Calculated properties

Sr2PtPd3 (R-3m) / PET-MAD-S 1.6 (machine-learned potential) / lowest zone-centre optic mode frequency (negative when imaginary) 79.46 cm-1
FeNi3B2 (Fmm2) / HSE06 hybrid DFT (remark: not the ground state) / average volume per atom 8.9 Å^3/atom
TaRu3Al2 (P4/mmm) / HISS / average volume per atom 13.9 Å^3/atom
TiTe2 (P63mc) / rVV10 / ΔHf -0.64 eV atom⁻¹; vs observed: TiTe2 (P-3m1): formation enthalpy = -50.9 kcal/mol
Mg3SnS2Te2 (P3m1), at 6 GPa / PET-OMat-S (machine-learned potential) (remark: without LO-TO splitting) / highest-frequency Γ mode without LO–TO splitting 389 cm-1
In3GaAlN5 (Cm) / PBE0 / calculated energy gap 2.17 eV
Zr3S5Te (P3m1), uniaxially strained by +1.5% along [11-20] / BEEF-vdW / average volume per atom 26.3 Å^3/atom
AgCuIn2Te4 (I-42m), (001)-plane biaxial strain: +2%, cell clamped out of plane / r2SCAN+D3(BJ) (remark: doubtful: the gap is so narrow that the bands may be crossed or inverted) / calculated energy gap 0.14 eV
Sc2IrAg (P4/mmm) / MS2 / electronic density of states near the Fermi level (within about 0.2 eV) 0.568 states/eV per atom / average band velocity magnitude at EF 4.119 10⁵ m/s
Sr2Zn4AlGaGe2 (Amm2) / HSEsol / electronic density of states near the Fermi level (within about 0.4 eV) 0.192 states/eV per atom / Γ-point frequency of the computational cell's topmost phonon branch 333.0 cm-1 / SrZn2GaGe–SrZn2AlGe mixing energy (I4mm endmembers as reference) 1.568 meV per atom
Rb2AgBi (Cmcm) / r2SCAN meta-GGA / average volume per atom 39.8 Å^3/atom
ScKSe2 (R3m) / optB88-vdW / ΔHf -1.61 eV atom⁻¹
Heusler Co2MnSb (Fm-3m), at 6 GPa / HSE06 hybrid DFT / average volume per atom 13.0 Å^3/atom
LaPdZnGe2 (I-4m2) / r2SCAN meta-GGA / lattice parameter along the a axis 4.266 Å / c lattice constant 10.63 Å / calculated density 7.829 g/cc / mean nearest-neighbour distance 2.683 Å
CdZn2STe2 (I-4m2) / r2SCAN meta-GGA / reciprocal of the direction-averaged inverse hole effective mass 0.254 m0
Sr2CdAsSb (Cmc21) / DFT (PBEsol) / lowest zone-centre optic mode frequency (negative when imaginary) 49.89 cm-1